Formula & Symmetry & System & Theory & Remark & Result \\
\hline
Pb6SeS2Te3 & No. 8 & - & PET-MAD-S 1.6 (machine-learned potential) & - & formation energy -0.59 eV per atom \\
PbGeSSe & Pmn21 & (110) surface, 7.6 Å film & LDA & - & ionization energy 4.50 eV \\
MoSi2-type Pd2Hf & - & neutral Pd vacancy, +2.4% biaxial strain in the (001) plane, 27-atom supercell & PBE & - & density of states within about 0.4 eV of the Fermi level 0.556 states/eV per atom \\
HfGeSi2O8 & No. 119 & - & r2SCAN & - & formation energy -2.75 eV per atom \\
3R-TaSe2 & - & - & PBE+D3(BJ) & - & density of states within about 0.2 eV of the Fermi level 0.784 states/eV per atom; mean Fermi velocity 2.761 10⁵ m/s \\
SnLa2 & No. 194 & (10-10) facet, 19.7 Å thick & r2SCAN & - & surface energy 0.77 J/m² \\
NiRu & No. 166 & neutral Ru vacancy, supercell of 32 atoms & LDA & - & density of states within about 0.4 eV of the Fermi level 1.412 states/eV per atom \\
3C-SiC & F-43m & neutral Si-on-C antisite, 54-atom cell, Si-rich & LDA & - & formation energy 3.86 eV \\
Ti & Fm-3m & neutral N interstitial, 27-atom cell & r2SCAN & - & largest shift of a host atom 0.049 Å \\
TiGeSi & F222 & (110) surface, 6.3 Å film & r2SCAN & - & surface energy 1.58 J/m² \\
InGa2Al3N6 & P31m & - & PBE+D3 & - & volume 11.6 Å³ per atom \\
RuNbBa2O6 & No. 225 & Y substitutional on Ba, 1 out of 8 & r2SCAN & - & net spin moment of the cell 2.999 μB; largest spin moment on one atom 0.536 μB \\
α-WSi2 & - & (001) facet, 3.9 Å thick & PBE & - & density of states within about 0.2 eV of the Fermi level 1.099 states/eV per atom \\
InAlSb2 & P3m1 & - & r2SCAN & - & calculated widest gap near the Fermi level 0.914 eV; calculated gap between filled and empty levels 0.914 eV \\
Ta2WMoP4 & Cm & - & PBE & doubtful: it includes the strain energy of another functional's geometry & formation energy -0.72 eV per atom \\
NiPd2RuGe2 & No. 115 & - & r2SCAN & - & density of states within about 0.2 eV of the Fermi level 0.739 states/eV per atom \\
PdSeS & P21/c & Sb substituting for S, 1 in 8 & rVV10 & - & substitution energy 0.04 eV \\
ordered In0.5Ga0.25Al0.25P & No. 8 & - & GFN1-xTB (tight binding) & - & bulk modulus 71 GPa \\
YScCl6 & R3 & - & PBE+D3(BJ) & - & volume 27.3 Å³ per atom \\
AlTi & No. 187 & (11-20) facet, 7.2 Å thick & PBE & - & density of states within about 0.2 eV of the Fermi level 0.924 states/eV per atom \\
SnSSe & No. 10 & P substitutional on Se, 1 out of 8 & PBE+D3 & doubtful: it includes the strain energy of another functional's geometry & substitution energy 1.86 eV \\
InCu3O2 & P2 & (100) surface, 13.7 Å film & PBE & - & calculated band gap 0.00 eV \\
Al2Ru & No. 139 & Cu substitutional on Ru, 1 out of 9 & MACE-MPA-0 (machine-learned potential) & - & substitution energy 2.13 eV \\
ordered Sn0.5Si0.5C & No. 156 & Pb substitutional on Sn (site 2 of 3), 1 out of 12 & HSE06@PBE & - & calculated widest gap near the Fermi level 1.726 eV; calculated gap between filled and empty levels 1.726 eV \\
GaCuBaP2 & No. 119 & - & PET-OMAD-S (machine-learned potential) & - & formation energy -0.62 eV per atom \\
Cu2Pt & No. 12 & (100) facet, 15.8 Å thick & PBEsol & doubtful: it includes the strain energy of another functional's geometry & surface energy 2.19 J/m² \\
BiSbSe2Te & No. 10 & - & PET-MAD-S 1.6+D3(BJ) (machine-learned potential) & - & formation energy -0.29 eV per atom \\
Al2B3N5 & Cm & neutral Al vacancy (site 2 of 2), 30-atom cell & r2SCAN+rVV10 & doubtful: the moment doesn't fit the electron count, so bands are partly filled on this k-mesh & net spin moment of the cell 1.13 μB; largest spin moment on one atom 0.409 μB \\
HfTiO4 & P2/c & (010) surface, 11.2 Å film & PBE & - & mean distance to the nearest neighbour 1.892 Å; distance between the film's outermost nuclei 9.749 Å; shortest distance between two atoms 1.836 Å \\
A15 SnZr3 & - & neutral Sn vacancy, 32-atom supercell, Zr-rich conditions & PBEsol & - & formation energy 2.68 eV \\
Sn3SiGe2C6 & No. 8 & (010) facet, 15.3 Å thick & HSE06@PBE & - & calculated smallest direct gap 1.365 eV \\
AlNbTiC & No. 164 & (11-20) facet, 6.1 Å thick & PBE & - & density of states within about 0.2 eV of the Fermi level 0.704 states/eV per atom \\